formula, theory, interface energy [J m-2]
Gd in contact with ZnTe(001), r²SCAN, -2.41
NiGa on InP(110), r²SCAN, 0.923